Computed values

silanol-terminated alpha-cristobalite SiO₂ (101) surface, 4.9 OH nm⁻², all single silanols, etch step (*O)2SiF2 + HCl(g) + H2O(g) → (*O)SiClF2 + *OH + H2O(g) (HCl breaking the Si-O back bond, with H2O as the proton's relay; once the site has reacted with 1 HF), in-plane supercell area: 1.63 nm2 | ωB97M-V//r2SCAN+rVV10 with a CCSD(T) cluster correction (remark: not checked against measurements; a better way to the gas may need less) | desorption energy of the gaseous product 0.57 eV